Computed values

Rh(111) slab with a NH2 adsorbate layer, 1.01 nm² cell by rev-vdW-DF2 (remark: at best metastable in rev-vdW-DF2) → work function (12.9 per nm²) 3.56 eV, mean Bader charge per adsorbate (12.9 per nm²) -0.29 e
methylcyclopentadienyl (MeCp) adlayer on the (111) face of iridium, 1.61 nm² cell by rev-vdW-DF2 → work function (2.5 per nm²) 3.66 eV, mean Bader charge per adsorbate (2.5 per nm²) -0.23 e, work function (3.1 per nm²) 3.69 eV, mean Bader charge per adsorbate (3.1 per nm²) -0.22 e
AlNi (space group Pm-3m), free-standing (111) nanofilm (thickness 3.06 nm), 37 atomic layers, both faces Al-terminated by PBEsol on rescaled r2SCAN geometries (remark: this method missed its lab check on elements' work functions) → work function 4.35 eV
adsorbed layer of CH on Si-terminated NbSi2(10-12), 1.53 nm² cell by rev-vdW-DF2 (remark: the surface itself rearranges; at best metastable in rev-vdW-DF2; a forced packing, past saturation) → work function (11.7 per nm²) 4.03 eV, mean Bader charge per adsorbate (11.7 per nm²) -1.48 e
CN adlayer on the N-terminated ε-TaN(10-11) surface, 1.12 nm² cell by rev-vdW-DF2 (remark: at best metastable in rev-vdW-DF2; a forced packing, past saturation; lies above a mixture of thinner and denser layers in rev-vdW-DF2) → work function (11.6 per nm²) 8.67 eV, mean Bader charge per adsorbate (11.6 per nm²) -0.39 e
Mo/Si-terminated tetragonal MoSi2(110) surface with an adsorbed CH3C layer, 1.25 nm² cell by rev-vdW-DF2 (remark: the surface itself rearranges; at best metastable in rev-vdW-DF2; a forced packing, past saturation) → work function (11.2 per nm²) 3.30 eV, mean Bader charge per adsorbate (11.2 per nm²) -1.40 e
an adlayer of SiH on Ru/Si-terminated CsCl-type RuSi(110), 0.97 nm² cell by rev-vdW-DF2 → work function (1.0 per nm²) 4.89 eV, mean Bader charge per adsorbate (1.0 per nm²) 0.42 e, work function (4.1 per nm²) 4.84 eV, mean Bader charge per adsorbate (4.1 per nm²) 0.16 e, work function (8.2 per nm²) 4.54 eV, mean Bader charge per adsorbate (8.2 per nm²) 0.19 e
AlRu (space group Pm-3m), free-standing (100) nanofilm (thickness 0.75 nm), 5 atomic layers, both faces Al-terminated, with 5.6 F atoms/nm² adsorbed in an ordered layer on the top face by PBEsol on rescaled r2SCAN geometries (remark: this method missed its lab check on elements' work functions) → work function (mean of the top and bottom faces) 4.75 eV
bare Ru(0001), inhibitor layer of hexanethiol (bound by HexSH → C6H13S* + ½ H2), 1.57 nm² cell, 0.6 molecules per nm² by r2SCAN+rVV10 → work function 4.26 eV
adlayer of atomic Ti on Al-terminated γ-TiAl(110), 1.37 nm² cell by rev-vdW-DF2 (remark: lies above a mixture of thinner and denser layers in rev-vdW-DF2; the program warned about an electronic state) → work function (7.3 per nm²) 3.61 eV, mean Bader charge per adsorbate (7.3 per nm²) 0.42 e, work function (8.8 per nm²) 3.72 eV, mean Bader charge per adsorbate (8.8 per nm²) 0.40 e
WC (space group P-6m2), free-standing 0.76 nm thick (10-10) film, 6 atomic layers, unlike faces with the top one C-terminated by PBEsol on rescaled r2SCAN geometries (remark: this method missed its lab check on elements' work functions) → work function (mean of the top and bottom faces) 5.38 eV
pseudomorphic Ru overlayer on Ni(100), 2 monolayers by r2SCAN+rVV10 → work function 5.14 eV, shortest distance from the first layer to substrate Ni 2.58 Å, Bader charge per atom of the first layer 0.05 e, magnitude of the top layer's Hirshfeld spin moment per atom 0.12 μB, top layer's d-band centre relative to the Fermi level -1.86 eV
bare Mo(110), 0.84 nm² cell by r2SCAN+rVV10 → work function 4.66 eV
single manganese atom on free-standing graphene with a four-atom vacancy centred on one C with its three neighbours, its 6 edge atoms each bonded to one H, where it lands, in a periodic sheet of 74 atoms by r2SCAN+rVV10 → work function (on the atom's side) 4.25 eV
Re grown pseudomorphically on the clean TaC(100) surface, 3 monolayers by r2SCAN+rVV10 → work function 4.27 eV, shortest distance from the first layer to substrate C 2.03 Å, Bader charge per atom of the first layer -0.06 e, magnitude of the top layer's Hirshfeld spin moment per atom 0.00 μB, top layer's d-band centre relative to the Fermi level -0.93 eV
adsorbed layer of NH3 on Si-terminated CoSi2(111), 1.12 nm² cell by rev-vdW-DF2 → work function (0.9 per nm²) 4.09 eV, mean Bader charge per adsorbate (0.9 per nm²) 0.02 e, work function (3.6 per nm²) 2.23 eV, mean Bader charge per adsorbate (3.6 per nm²) -0.05 e